| compound | space group | case | theory | result |
|---|---|---|---|---|
| MoS4Se2Ta2 | P-6m2, hexagonal | under biaxial strain of +3% in the (0001) plane, other dimensions fixed | r²SCAN+rVV10 | average nearest-neighbor distance 2.515 Å; minimum distance from S to its nearest neighbors 2.494 Å; first-shell S bond distance (max.) 2.499 Å |
| HgSeSn2Te2 | I4/mmm, tetragonal | at the lattice parameters of Pb2HgSeTe2 | GGA-PBEsol | average nearest-neighbor distance 2.834 Å; avg. NN distance at the Sn site (6 neighbors) 3.145 Å |
| AsBiTi2 | R-3m, rhombohedral | at the lattice parameters of Zr2BiAs | r²SCAN | average nearest-neighbor distance 2.755 Å; avg. NN distance at the Ti site (3 neighbors) 2.632 Å |
| AlIn3N2P2 | Cm, monoclinic | at the lattice parameters of In3AlN2As2 | r²SCAN | average nearest-neighbor distance 2.222 Å; avg. NN distance at the P site (4 neighbors) 2.486 Å |